Simulation summary

Formula & Case & Method & Remark & Result \\
\hline
amorphous In-Ga mixed oxide with a molar In-to-Ga ratio of 1:5 & O atom (neighbours Ga at 1.89 Å (which has 4 O), Ga at 1.92 Å (4 O), Ga at 1.94 Å (4 O)), undefected host, quenched structure no. 4, broadening width 1 eV, energies corrected to reproduce the experimental peak in ZnO & r2SCAN with half a core hole & such values missed their lab check; a learned potential made the glass & onset of the O K-edge absorption (where the cross-section reaches 0.25 Mb) 533.25 eV; centroid of the O K-edge absorption (over 528 to 548 eV) 539.17 eV; peak energy of the O K-edge absorption (1st of 2 peaks) 536.1 eV; peak energy of the O K-edge absorption (2nd of 2 peaks) 539.0 eV \\
amorphous InGaZnO4 of low density (5.53 g/cm³) & O atom (of a hydroxyl; neighbours Zn at 1.97 Å (which has 4 O), Ga at 2.21 Å (5 O), In at 2.25 Å (6 O); H at 0.968 Å; 0.97 Å from the defect) at interstitial H (charge +1; as a hydroxyl; nearest metals Zn at 2.5 Å, Ga at 2.7 Å, In at 2.8 Å, Zn at 2.9 Å and Zn at 3.0 Å), 1 eV broadening, energy scale calibrated to ZnO's measured peak & r2SCAN with half a core hole & such values missed their lab check; a learned potential made the glass & onset of the O K-edge absorption (where the cross-section reaches 0.25 Mb) 533.82 eV; centroid of the O K-edge absorption (over 528 to 548 eV) 540.14 eV; peak energy of the O K-edge absorption (1st of 3 peaks) 536.2 eV; peak energy of the O K-edge absorption (2nd of 3 peaks) 539.2 eV; peak energy of the O K-edge absorption (3rd of 3 peaks) 543.5 eV \\